Sn5Si7 (space group Pmm2), Co_Si (site 3 of 7), 1/14 substitution | r2SCAN+rVV10 | theoretical electronic gap between occupied and empty levels 0.000 eV
Hf3Rh3Ni2B (space group P-62m), Hf_Rh^0, 27 atoms per supercell | DFT-r2SCAN | average displacement of first-nearest-neighbor atoms away from the defect site 0.066 angstrom | largest displacement magnitude among host-lattice atoms 0.217 angstrom
VMoC (space group P3m1) | DFT-HSE06 | ΔHf -0.4 eV per atom
Pt2Au, (0001) slab, approximately 14 Å thick, {111} in cubic notation, with nickel replacing the outermost platinum | HLE17 | theoretical E_gap 0.0 eV
(101)-oriented MoPt surface (space group P4/mmm), 4.5-Å-thick slab | LDA (VWN) (remark: doubtful: it includes the strain energy of another functional's geometry) | specific surface energy 2.5 J/m^2
Sc3VO6 (space group R-3), Zr_Sc, doped with 8.33% zirconium | AM05 | net μ_spin per cell 9 μB | maximum local spin moment 2.118 μB
SmScSi (space group I4/mmm) | MVS | net magnetic moment μ 2.0 Bohr magnetons per atom
BeZnTe2, (010) slab, ~8 Å slab cut parallel to the {11-20} planes of the hexagonal parent structure | DFT-HSE06 | theoretical minimum vertical band gap 3.225 eV